DFT results

crystal & symmetry & system & method & result \\
\hline
ordered Sr$_{0.8}$Ca$_{0.2}$Te & R$\bar{3}$m & on the lattice of Ba4CaTe5 & TM & orientationally averaged effective hole mass (harmonic average) 0.413 m_0 \\
Ir3NiSi2 & Fmmm & - & MACE-MPA-0 (machine-learned potential) & v$_t$ (polycrystal) 2.473 km/s; Θ$_D$ (elastic) 338.6 K \\